First-principles data

- amorphous 5:1:3 indium-gallium-zinc oxide, O atom (bonded to 4 In; 2.87 Å from the defect) at interstitial H (charge -1; as H on metal; nearest metals Zn at 1.6 Å, Zn at 1.7 Å, Zn at 2.9 Å, In at 2.9 Å and Ga at 3.0 Å): DFT-r2SCAN (remark: such values missed their lab check; a learned potential made the glass; usually not the lowest form at this charge; the sign means little, as η is near 1) ¹⁷O quadrupole coupling constant (C_Q) -1.39 MHz, quadrupolar asymmetry parameter ηQ 0.91
- Hf0.5Zr0.5O2:(Gd,Ta) in the polar Pca2₁ phase, on 12.5% and 12.5% of cation sites respectively, unstressed, a single quasi-random Hf12Zr12Gd4Ta4O64 supercell, uniform P reversal in which polar and spacer layers trade places: DFT-PBEsol (remark: the same calculation in r2SCAN+rVV10 missed its lab check; another path to the same state is lower; real films switch at far lower fields) forward-switching intrinsic Ec, from the steepest gradient of the energy–polarization path 10.7 MV/cm, intrinsic coercive field from the maximum slope of the switching path, backward 12.6 MV/cm
- bare Cu(111), reaction HfCl4 → HfCl3* + Cl* at a full inhibitor layer of hexafluoroacetylacetone (enol) (bound by Hhfac → C5HO2F6* + ½ H2; 2.7 per nm²), 1.48 nm² cell: optB88-vdW//r2SCAN+rVV10 (remark: not checked against measurements; the inhibitors move aside, over an unknown barrier; the top may be a constrained point on the way into the layer) apparent barrier (transition state vs. separated reactants) 0.50 eV, ETS(inhibited) − ETS(uninhibited), each at its best site 1.21 eV
- bare a-InGaZnO4, Ru atom (bonded to 10 C, and to In of the surface) of intact adsorbed RuCp2, surface coverage 0.86 nm⁻²: r2SCAN+rVV10 (remark: one small patch, and a learned potential made the glass; a bond of the surface opens) min. Ru-C bond distance 2.17 Å, longest Ru–C bond 2.25 Å, length of the Ru-In bond to the substrate 2.82 Å, vertical distance above the highest heavy atom of the adsorbate-free surface 1.2 Å
- clean TiN(100) surface, reaction [C6H6N]* + Mo(PhEt)2 → [C6H6N]Mo(PhEt)* + PhEt (Mo(PhEt)2 = bis(ethylbenzene)molybdenum) at a full inhibitor layer of aniline (bound by aniline → C6H6N* + ½ H2; 4.5 per nm²), less one molecule per cell,, 1.78 nm² surface unit cell, gas-phase pressure of 10 Pa: transition-state theory on rev-vdW-DF2//r2SCAN+rVV10 (remark: not checked against measurements; with estimated vibrations) Arrhenius desorption energy E_des of the gaseous product, T = 250 °C 0.58 eV, log10(k_des/s⁻¹) of the gaseous product at 250 °C 10.6
- Ru(0001)-(2×2) with 0.25 ML of O in hcp sites, N atom (bonded to 2 H and C, and to Ru of the surface; donating an H bond to O) of intact adsorbed BuNH2, surface coverage 0.99 nm⁻²: r2SCAN+rVV10 N–H bond length 1.02 Å, N–C bond length 1.49 Å, length of the N-Ru bond to the substrate 2.22 Å, H···O hydrogen-bond length (as donor) 2.26 Å, vertical distance above the highest heavy atom of the adsorbate-free surface 1.0 Å
- lutetium nickel boride (LuNi4B) (No. 191): PBEsol + Boltzmann transport (remark: the same calculation in r2SCAN missed its lab check) phonon-limited electrical resistivity along a at 295 K 26.3 micro-ohm cm, ρc(295 K), phonon-limited 9.80 micro-ohm cm, average electrical resistivity over crystal directions at 295 K, phonon scattering only 16.8 micro-ohm cm
- *CH3N(C)CH2CH2NCH2 → *CH3N(C)CH2CH2NCH + *H on the Al/Ni-terminated NiAl(110) facet: rev-vdW-DF2 (remark: this method missed its lab check) forward activation barrier from the adsorbed reactant 0.53 eV